Compound	Case	Method	Remark	Result
Au lattice-matched in-plane to an Ir(110) substrate	-	RPBE	the same calculation in r2SCAN+rVV10 missed its lab check on wetting	energy per atom to add ML 1, referenced to strain-free bulk metal (negative if wetting) -0.60 eV; formation energy per atom of monolayer 2 relative to the unstrained bulk metal 0.00 eV; formation energy per atom of monolayer 3 relative to the unstrained bulk metal 0.00 eV; Δγ = (E_ML/sub − E_sub − N E_bulk)/A -0.90 J/m^2; adsorption energy per atom of the first monolayer, free-atom reference (positive = exothermic) 3.06 eV; subsurface burial energy of the first monolayer, per atom (negative if burial is favored) 1.78 eV
bare molybdenum(110)	reaction MoCl5 → MoCl4* + Cl* at a full inhibitor layer of 3-hexyne (bound by hexyne → C6H9* + ½ H2; 3.3 per nm²), less one molecule per cell,, 1.54 nm² surface unit cell, gas-phase pressure of 10 Pa	transition-state theory on rev-vdW-DF2//r2SCAN+rVV10	not checked against measurements; an unconfirmed saddle; other bonds change too; with estimated vibrations	log10 of the backward rate constant (s⁻¹) at 400 °C 7.5
a shorted capacitor of polar (Pca21) Hf0.5Zr0.5O2 (001) between W(110) electrodes	8 cation planes thick, ordered alloy, bcc W strained to fit the film, abrupt single-domain model, polarization counted from cubic fluorite, with 1/2 O removed for each outermost cation at its top interface, polarized away from the top interface	r2SCAN+rVV10	not checked against measurements	P_z(film center)/P_z(bulk) 107 %
the reaction cyclo[CH2CH2CH2CH2CH2]* → cyclo[CH2CH2CH2CH2CH]* + H* on N-terminated ε-TaN(10-11)	-	rev-vdW-DF2	not checked against measurements	energy of reaction with all species adsorbed separately -1.06 eV